rocksalt MgO with 1 Mg replaced by Be in a supercell of 16 formula units, (111) film at -2% biaxial strain, space group Cm, pseudocubic axes a ≤ b ≤ c, single domain at 0 K and fixed strain; r²SCAN+rVV10 with PBEsol's Born charges and ε∞ (remark: not checked against measurements; r2SCAN+rVV10 misses the rise in permittivity seen in real (Be,Mg)O films); permittivity between fields of ±1 MV/cm (normal to the film) 9.89; polarization induced by 1 MV/cm (normal to the film, in the stiffer sense) 0.79 μC/cm²; energy density stored at 1 MV/cm (normal to the film, in the stiffer sense) 0.39 J/cm³
SiH(NMe2)3 adsorbed on bare rutile SnO2(110), coverage 0.78 per nm², intact; r²SCAN+rVV10 (remark: not checked against measurements; depends on the slab's thickness; at best metastable, as a reacted form is lower in r2SCAN+rVV10); adsorption energy (negative if bound) -2.50 eV
polar orthorhombic (Pca21) ZrO2 with Pb on 9.38% of the cation sites and compensating vacancies on 4.69% of the O sites, stress-free, one Zr29Pb3O61 SQS, homogeneous ferroelectric reversal, oxygen shifting across the cation planes via the Pbcm phase; HSE06 on r²SCAN+rVV10 geometries (remark: not checked against measurements); switching barrier 133.0 meV per formula unit
CH3CCCCH3 on the mixed cobalt/silicon-terminated CoSi2 (110) surface; optB88-vdW//rev-vdW-DF2 (remark: the same calculation in rev-vdW-DF2 missed its lab check); formation energy (against CH4(g) and H2(g)) 4.85 eV